PBEsol gives CCuNb2S2(11-20) in P3m1 (slab thickness = 8.3 Å) a surface energy per unit area of 1.58 J/m².